Calculations on Ti₁₂Zr₃Pb₁₆TeO₄₈ (I4mm) with r2SCANh yield a density of 7.70 g/cc.
Calculations on Ti₇CaBa₃₁SiN₃₂ (P1) with HSEsol yield a formation energy from the elements of -0.94 eV/atom.
Calculations on the (110) GaTaZr₂ surface (Fm3̄m) with r2SCAN yield a surface formation energy of 1.71 J/m².
Calculations on LiCaZnSiC6 (P-3m1) with r2SCAN yield a density of 2.84 g/cc, a ΔE vs. competing phases of -11 meV per atom, an energy of cohesion of 5.74 eV/atom and an electronic density of states at the Fermi level N(E_F) of 0.14 per eV per atom.
Calculations on NaGaO₂ (sodium gallate) (Pnma) with G0W0 with the Bethe-Salpeter equation (from r2SCAN) yield a calculated optical bandgap at the G0W0/BSE level of 4.78 eV, a lowest direct exciton energy (G0W0+BSE) of 4.79 eV and a calculated electron–hole binding energy counted in the optical gap E_opt of 0.55 eV.
With r2SCAN, against HSE06's band edges, we obtain for Hᵢ in AlNbNa₄As₄ (I222) a donor transition level below the conduction band minimum of 0.48 eV, an acceptor ionization energy of 0.70 eV, a distance of the deepest charge transition level from the closer band edge of 0.48 eV and a formation energy of H_i⁺ at the VBM relative to H₂ gas of 0.87 eV.
Calculations on LaBa₂C₁₀O₃ (Pmmn) with r2SCAN yield a mean atomic volume of 14.3 Å3/atom.
With r2SCAN+rVV10, we obtain for HfMg₂CaLi₂N₄ (P3̄m1) a shear modulus of 104 GPa and an elastic modulus (E) of 247 GPa.
With r2SCAN+rVV10, we obtain for ordered LiCaSb₀.₇₅As₀.₂₅ (P6̄2m) a formation energy from the elements of -1.11 eV/atom.
Calculations on ordered CaMg₀.₅Cd₀.₅S₂ (P2/m) with r2SCAN+rVV10 yield a density of 3.46 g/cc and an energy of cohesion of 4.30 eV/atom.
With r2SCAN, we obtain for GaNdSrO₄ (P4/nmm) (remark: 4f moments left out) a magnetization M of 0.00 μ_B/atom.
With r2SCAN+rVV10, we obtain for SnSe (Imm2) a formation energy from the elements of -0.44 eV/atom. Measurements on SnSe (SOL-B) find a formation enthalpy of -22.6 kcal/mol, or -0.49 eV/atom (298 K).
With r2SCAN+rVV10, we obtain for the (0001) surface of rucklidgeite (PbBi2Te4) (R-3m) a surface formation energy of 0.14 J/m².
Calculations on orthorhombic-I zirconium oxide with r2SCAN yield a shear modulus of 95 GPa and an elastic modulus (E) of 247 GPa. Experiment gives ZrO2 (phase not stated) a shear modulus of 95 GPa (ceramic, 298 K, dense, CaO-stabilised) and a Young's modulus of 200 GPa (ceramic, in tension).
With r2SCAN, we obtain for the (010) Zr₃AlGe₂Te₃ surface (Pmmn) a ΔE_ads of undissociated H₂ at the r²SCAN level of -0.31 eV.
With r2SCAN+rVV10, we obtain for the (010) InZnY₃CaSe₈ surface (Pmn2₁) a surface formation energy of 0.63 J/m².
Calculations on triclinic copper metavanadate with r2SCAN+U+rVV10 yield a shear modulus of 51 GPa and an elastic modulus (E) of 129 GPa.
With r2SCAN, we obtain for the (110) surface of Ti5TcO12 (P-421m) a surface formation energy of 0.79 J/m².
Calculations on Hf2Al4Si2C7 (R-3m) with r2SCAN yield a magnetization M of 0.00 μ_B/atom.
With r2SCAN, we obtain for AlGeSbO6 (P42nm) an electronic contribution to the dielectric constant from r2SCAN of 3.79.
Calculations on ZrEuSi₂O₇ (C2) with r2SCAN yield a mean atomic volume of 12.9 Å3/atom.
Calculations on the (101̄0) Al₂Ag₃C surface (P6₃/mmc) with r2SCAN yield a workfunction of 4.17 eV.
Calculations on Heᵢ in HfSc₃N (R3̄m) with r2SCAN yield a He binding energy (one added atom) of -1.60 eV, an excess volume of the cell with one added He atom over the pristine cell of 2.8 Å³ and a change in total cell magnetisation on addition of one helium atom of -0.42 μ_B.
Calculations on MgYSiO₄F (C2/c) with r2SCAN yield a density of 4.16 g/cc, a ΔE vs. competing phases of 5 meV per atom and an energy of cohesion of 6.36 eV/atom.